DFT results

| formula | space group | method | remark | energy of formation [eV per atom] |
|---|---|---|---|---|
| ZrMo3Se2Te6 | P3m1 | PET-OMAD-S (machine-learned potential) | doubtful: it includes the strain energy of another functional's geometry | -0.47 |